Calculated properties

- non-crystalline SiOₓ of composition x = 1.75 (Si40O70 cell), reaction Si-Si + HBr → Si-Br + H-Si of one molecule with one Si-Si bond, at the bond with the lowest transition state found: rev-vdW-DF2 on r2SCAN+rVV10 geometries (remark: barely checked against measurements; the glass is a bond-switching model; probably about 0.2 eV too low, to judge by coupled cluster on molecules) activation barrier (from the molecule's lowest state beside the bond) 1.18 eV
- α-cristobalite SiO2(101) with 4.9 single silanols per nm², etch step (*NH)SiF3 + HCl(g) → *NH2 + SiClF3(g) (HCl breaking the last Si-N back bond), 1.63 nm² cell: HSE06-D3(BJ)//r2SCAN+rVV10 with a CCSD(T) cluster correction (remark: r2SCAN+rVV10 missed its lab check on barriers; a higher saddle may lie on the way; the reference surface relaxed to a lower form; the saddle covers only a later part of the step) activation barrier (from the adsorbed state) 0.31 eV, transition-state energy (relative to the separated reactants) -0.08 eV, overall barrier (largest rise from any state to a later one, desorption included) 0.48 eV
- Ge(001) 2×1 surface without co-adsorbates, reaction I* + H* → HI(g) (recombinative desorption) at neighbouring atoms of two dimers in one row (Ge-I and Ge-H), 2.56 nm² cell: r2SCAN+rVV10 (remark: this method missed its lab check on barriers; no saddle was found) activation barrier 2.11 eV
- otherwise H-covered Ge(001)-2×1, reaction Ge2H6(g) → Ge2H5* + H* (dissociative adsorption; Ge2H5 goes to the Ge atom and H to the Sn atom) at the two atoms of one dimer (bare Ge and bare Sn), 2.56 nm² cell: rev-vdW-DF2//r2SCAN+rVV10 (remark: r2SCAN+rVV10 missed its lab check on barriers) activation barrier (from the adsorbed state) 0.86 eV, transition-state energy (relative to the separated reactants) 0.37 eV, reverse barrier 1.49 eV, overall barrier (largest rise from any state to a later one) 0.86 eV
- Si(001)-2×1, otherwise clean, reaction F* + H* → HF(g) (recombinative desorption) at neighbouring atoms of two dimers in one row (Si-F and Ge-H), 2.36 nm² cell: r2SCAN+rVV10 (remark: this method missed its lab check on barriers; the reference surface relaxed to a lower form) activation barrier 2.53 eV, reverse barrier (from the adsorbed products) 0.10 eV, overall barrier (largest rise from any state to a later one, desorption included) 2.57 eV
- β-Si3N4(0001) terminated with 6.0 NH2 and 6.0 NH groups per nm², reaction N-Si(NCO)3* + NH3 → N-Si(NCO)2(NH2)* + HNCO (co-reactant's ligand exchange; following N-H* + Si(NCO)4 → N-Si(NCO)3* + HNCO; the grafted Si is bonded to one NH of the surface), 1.50 nm² cell: r2SCAN+rVV10 (remark: this method missed its lab check on barriers; a higher saddle may lie on the way) activation barrier (from the adsorbed state) 0.56 eV, transition-state energy (relative to the separated reactants) 0.15 eV
- GaN(0001) (0.75 ML NH2 + 0.25 ML NH3, occupying all Ga top sites), etch step *Ga + *NH2 + HF(g) + NH3(g) → *Ga-F + NH3(g) + NH3(g) (HF turning NH2 into NH3, with NH3 as the proton's relay), 1.05 nm² cell: HSE06-D3(BJ)//r2SCAN+rVV10 (remark: not checked against measurements; the polar slab has an unscreened field) activation barrier (from an intermediate) 1.35 eV, transition-state energy (relative to the separated reactants) 0.01 eV, reverse barrier (from an intermediate) 0.82 eV
- (0001) surface of α-Al2O3, hydroxylated with 15.3 bridging OH per nm², reaction O-SiH2(NEt2)* + H2O → O-SiH2(OH)* + HNEt2 (co-reactant's ligand exchange; following O-H* + SiH2(NEt2)2 → O-SiH2(NEt2)* + HNEt2; the grafted Si is bonded to one O of the surface), 1.37 nm² cell: r2SCAN+rVV10 (remark: this method missed its lab check on barriers; a higher saddle may lie on the way) activation barrier (from the adsorbed state) 1.82 eV, transition-state energy (relative to the separated reactants) 1.13 eV, reverse barrier (from the adsorbed products) 2.12 eV
- clean rutile SnO2(110) surface, etch step *SnBr + HBr(g) → *SnBr-Br + H (on 1 O) (HBr splitting its H-Br bond; once the site has reacted with 1 HBr), 1.29 nm² cell: r2SCAN+rVV10 (remark: not checked against measurements; a higher saddle may lie on the way; sensitive to the slab's thickness; the saddle covers only a later part of the step) activation barrier (from the adsorbed state) 0.26 eV, transition-state energy (relative to the separated reactants) -0.17 eV, overall barrier (largest rise from any state to a later one) 0.26 eV
- hydroxylated monoclinic HfO2(-111), with 2.3 terminal OH and 2.3 bridging OH per nm², reaction O-Ti(OiPr)3* + H2O → O-Ti(OH)(OiPr)2* + iPrOH (co-reactant's ligand exchange; following O-H* + Ti(OiPr)4 → O-Ti(OiPr)3* + iPrOH; the grafted Ti is bonded to two O of the surface), 1.31 nm² cell: rev-vdW-DF2//r2SCAN+rVV10 (remark: r2SCAN+rVV10 missed its lab check on barriers; the barrier may be largely the molecule's release from another site) activation barrier (from the adsorbed state) 1.49 eV, transition-state energy (relative to the separated reactants) 0.36 eV, reverse barrier (from the adsorbed products) 0.08 eV
- hydroxylated wurtzite-structure ZnO(10-10) slab with 3.0 on-top OH, 3.0 bridging OH and 3.0 H2O per nm², reaction O-H* + AlMe2(OiPr) → O-AlMe(OiPr)* + CH4 (first ligand exchange), 1.34 nm² cell: r2SCAN+rVV10 (remark: this method missed its lab check on barriers) activation barrier (from the adsorbed state) 0.80 eV, transition-state energy (relative to the separated reactants) -1.43 eV, reverse barrier (from the adsorbed products) 0.72 eV
- dimer-reconstructed Si(100)-(2×1) surface with each dimer atom capped by one Cl, etch step Cl(g) → Cl (on the site's own Si), with the surface's P-Si and Si-Cl parted, and Si-Cl formed (the first reaction of Cl• near the Si-Si dimer bond of (*Si)2(*SiCl)SiCl; doped with P; P in place of a subsurface Si, two bonds from the site), 1.18 nm² cell: r2SCAN+rVV10 (remark: this method missed its lab check on barriers; another bond may react more easily; no saddle was found; semilocal DFT tends to lower or remove radicals' barriers) activation barrier (from the start of the path) 0.00 eV
- (0001) LaF3 surface, ligand transfer F* + AlCl(CH3)2 → Cl* + AlF(CH3)2, which hands Cl to a top La atom (originally bonded to 9 F; already with 1 Cl in place of as many F), 1.33 nm² cell: HSE06-D3(BJ)//r2SCAN+rVV10 (remark: r2SCAN+rVV10 missed its lab check on barriers; a higher saddle may lie on the way; a lower path may exist; other bonds change too; the products lie above the transition state; the saddle covers only part of the step; the saddle may be that of another motion) activation barrier (from the adsorbed state) 0.36 eV, transition-state energy (relative to the separated reactants) -1.60 eV
- TiN(111), with a full layer of NH in the places of the next N, reaction N-H* + Ta(NMe2)5 → N-Ta(NMe2)4* + HNMe2 (first ligand exchange), 0.93 nm² cell: rev-vdW-DF2//r2SCAN+rVV10 (remark: r2SCAN+rVV10 missed its lab check on barriers; crowded by its periodic images; the path was followed in a higher electronic state) activation barrier (from the adsorbed state) 2.02 eV, transition-state energy (relative to the separated reactants) 1.21 eV, reverse barrier (from an intermediate) 0.15 eV
- amorphous InGaZnO4 with 6.9 OH per nm², reaction O-ZnMe* + H2O → O-Zn(OH)* + CH4 (co-reactant's ligand exchange; following O-H* + ZnMe2 → O-ZnMe* + CH4; the grafted Zn is bonded to two O of the surface), 1.16 nm² cell: HSE06-D3(BJ)//r2SCAN+rVV10 (remark: r2SCAN+rVV10 missed its lab check on barriers; a lower path may exist; one patch of a glass that a learned potential made; the barrier may be largely the molecule's release from another site) activation barrier (from the adsorbed state) 1.51 eV, transition-state energy (relative to the separated reactants) 0.61 eV, reverse barrier (from the adsorbed products) 0.97 eV
- Ta(110) with 4.9 Cl/nm² on the terrace, etch step *TaO + *Cl → TaOCl(g) (the Ta is an adatom, and takes Cl from the terrace), 1.23 nm² cell: RPBE//r2SCAN+rVV10 (remark: not checked against measurements; a higher saddle may lie on the way; its electronic state is in doubt; other bonds change too) activation barrier 0.18 eV
- amorphous Ta2O5 slab terminated with OH at an areal density of 4.7 nm⁻², etch step *Ta + *OH + HF(g) + HF(g) → *Ta-F + HF(g) + H2O(g) (HF turning OH into H2O, with a second HF as the proton's relay), at a site with one Ta that starts bonded to O at 1.88, O at 1.89, O at 1.90, O at 1.91 and O at 2.05 Å, 1.27 nm² cell: RPBE//r2SCAN+rVV10 (remark: not checked against measurements; a barrierless path may exist; a higher saddle may lie on the way; a lower path may exist; one patch of a glass that a learned potential made; the surface is metastable, as it has a lower form) activation barrier (from the adsorbed state) 0.54 eV, transition-state energy (relative to the separated reactants) -0.34 eV, reverse barrier (from the adsorbed products) 0.78 eV, overall barrier (largest rise from any state to a later one, desorption included) 0.63 eV
- amorphous HfF4, ligand transfer F* + SOCl2 → Cl* + SOFCl, which hands Cl to a top Hf atom (originally bonded to 6 F), 1.39 nm² cell: RPBE//r2SCAN+rVV10 (remark: r2SCAN+rVV10 missed its lab check on barriers; a lower path may exist; one site of one small amorphous model; the barrier may be largely the molecule's release from another site) activation barrier (from the adsorbed state) 1.19 eV, transition-state energy (relative to the separated reactants) 1.11 eV, reverse barrier (from the adsorbed products) 0.24 eV, overall barrier (largest rise from any state to a later one, desorption included) 1.19 eV
- adsorbate-free GaAs(110), reaction SbH3(g) → SbH2* + H* (dissociative adsorption; SbH2 goes to the Ga atom and H to the As atom) at two bonded surface atoms (bare Ga and bare As), 1.35 nm² cell: RPBE//r2SCAN+rVV10 (remark: r2SCAN+rVV10 missed its lab check on barriers) activation barrier (from the adsorbed state) 0.91 eV, transition-state energy (relative to the separated reactants) 0.88 eV, reverse barrier 0.64 eV